First-principles data

Crystal	Theory	Remark	⟨d(Sn–O)⟩ [angstrom]	⟨d(Zn–O)⟩ [angstrom]
Sn-Zn-O in the amorphous phase, cation composition Sn:Zn = 1:2	r²SCAN	a learned potential made the glass	2.078	2.019